{"compound": "monoclinic Au7Cu2", "space_group": "No. 12", "method": "MACE-MPA-0 (machine-learned potential)", "atomic volume [Å³ per atom]": 17}
{"compound": "tetragonal Ir2AgZn5", "space_group": "No. 139", "system": "-1% uniaxial deformation along [100]", "method": "r2SCAN meta-GGA", "atomic volume [Å³ per atom]": 14}
{"compound": "orthorhombic InAu2Bi", "space_group": "No. 38", "method": "r2SCAN meta-GGA", "atomic volume [Å³ per atom]": 24}
{"compound": "tetragonal EuAuZn2Ge", "space_group": "No. 107", "method": "HSE06 hybrid DFT", "atomic volume [Å³ per atom]": 21}
{"compound": "delafossite PtCoO2", "system": "-1.5% uniaxial deformation along [0001]", "method": "DFT (PBEsol)", "atomic volume [Å³ per atom]": 10}
{"compound": "trigonal Mo2C", "space_group": "No. 162", "method": "r2SCAN meta-GGA", "atomic volume [Å³ per atom]": 12}
{"compound": "trigonal Hf3Pt2NiGe3", "space_group": "No. 156", "method": "r2SCAN-L", "atomic volume [Å³ per atom]": 19}
{"compound": "Sn9Si7", "space_group": "P3m1", "method": "GFN1-xTB (tight binding)", "atomic volume [Å³ per atom]": 28}
{"compound": "tetragonal Pd2AgCu3", "space_group": "No. 139", "method": "BEEF-vdW", "atomic volume [Å³ per atom]": 14}
{"compound": "orthorhombic IrCoZn6", "space_group": "No. 25", "method": "DFT (PBEsol)", "atomic volume [Å³ per atom]": 13}
{"compound": "Co2InAg3Ru4", "space_group": "Amm2", "method": "DFT (PBEsol)", "atomic volume [Å³ per atom]": 14}
{"compound": "tetragonal Ti5Mo3", "space_group": "No. 123", "system": "-1.5% uniaxial deformation along [001]", "method": "SevenNet-0 (machine-learned potential)", "atomic volume [Å³ per atom]": 16}